DFT results

CoV7 (I4/mmm), (100) surface, 8.2 Å film | HSE12s | density of states within about 0.2 eV of the Fermi level 0.749 states/eV per atom